MACE-MPA-0+D3(BJ) (machine-learned potential) run on Ca2Sc2O5 in P4/mmm (remark: doubtful: the cell is unstable against strain in DFT) finished: single-crystal elastic constant C11 = 166.2 GPa, single-crystal elastic constant C12 = 199.0 GPa, single-crystal elastic constant C13 = 71.62 GPa, single-crystal elastic constant C33 = 159.4 GPa, single-crystal elastic constant C44 = 29.82 GPa
PBEsol run on CaZnO2 in P-4m2 (remark: doubtful: the cell is unstable against strain in DFT) finished: single-crystal elastic constant C11 = 166.8 GPa, single-crystal elastic constant C12 = 186.9 GPa, single-crystal elastic constant C13 = 76.83 GPa, single-crystal elastic constant C33 = 56.01 GPa, single-crystal elastic constant C44 = 20.30 GPa
PBEsol run on CuSi in Pm-3m (remark: doubtful: the cell is unstable against strain in DFT) finished: single-crystal elastic constant C11 = 78.96 GPa, single-crystal elastic constant C12 = 144.7 GPa, single-crystal elastic constant C44 = 2.50 GPa
SevenNet-0 (machine-learned potential) run on NaBaAgHfSe4 in I-4 finished: single-crystal elastic constant C11 = 46.99 GPa, single-crystal elastic constant C12 = 29.92 GPa, single-crystal elastic constant C13 = 18.97 GPa, single-crystal elastic constant C33 = 39.02 GPa, single-crystal elastic constant C44 = 6.19 GPa
MACE-MPA-0 (machine-learned potential) run on MnPtAg in I4mm (remark: doubtful: the cell is unstable against strain in DFT) finished: single-crystal elastic constant C11 = 113.8 GPa, single-crystal elastic constant C12 = 129.1 GPa, single-crystal elastic constant C13 = 107.1 GPa, single-crystal elastic constant C33 = 131.7 GPa, single-crystal elastic constant C44 = 74.61 GPa
PBEsol run on TiNbSi in P4/nmm (remark: doubtful: the cell is unstable against strain in DFT) finished: single-crystal elastic constant C11 = 175.9 GPa, single-crystal elastic constant C12 = 204.3 GPa, single-crystal elastic constant C13 = 79.13 GPa, single-crystal elastic constant C33 = 355.3 GPa, single-crystal elastic constant C44 = 70.76 GPa
PET-OMAD-S (machine-learned potential) run on Cu2CaGeTe4 in I-42m finished: single-crystal elastic constant C11 = 59.68 GPa, single-crystal elastic constant C12 = 49.35 GPa, single-crystal elastic constant C13 = 39.63 GPa, single-crystal elastic constant C33 = 39.56 GPa, single-crystal elastic constant C44 = -14.78 GPa
LDA run on KAuTe in F-43m (remark: doubtful: the cell is unstable against strain in DFT) finished: single-crystal elastic constant C11 = 80.86 GPa, single-crystal elastic constant C12 = 30.03 GPa, single-crystal elastic constant C44 = -56.03 GPa
MACE-MPA-0 (machine-learned potential) run on HfV3Si2C6 in P3m1 finished: single-crystal elastic constant C11 = 268.9 GPa, single-crystal elastic constant C12 = 142.1 GPa, single-crystal elastic constant C13 = 109.3 GPa, single-crystal elastic constant C33 = 251.2 GPa, single-crystal elastic constant C44 = -35.14 GPa
PBEsol run on TaCdAg in P4/nmm (remark: doubtful: the cell is unstable against strain in DFT) finished: single-crystal elastic constant C11 = 238.0 GPa, single-crystal elastic constant C12 = 73.40 GPa, single-crystal elastic constant C13 = 107.0 GPa, single-crystal elastic constant C33 = 160.5 GPa, single-crystal elastic constant C44 = 50.05 GPa
PET-OMat-S+D3(BJ) (machine-learned potential) run on LiTaSe2 in P-6m2 finished: single-crystal elastic constant C11 = 153.4 GPa, single-crystal elastic constant C12 = 43.13 GPa, single-crystal elastic constant C13 = 40.68 GPa, single-crystal elastic constant C33 = 140.0 GPa, single-crystal elastic constant C44 = -0.15 GPa
HSE06 run on ScNbGe in P4/nmm (remark: doubtful: the cell is unstable against strain in DFT) finished: single-crystal elastic constant C11 = 80.50 GPa, single-crystal elastic constant C12 = 194.4 GPa, single-crystal elastic constant C13 = 76.55 GPa, single-crystal elastic constant C33 = 244.3 GPa, single-crystal elastic constant C44 = 68.41 GPa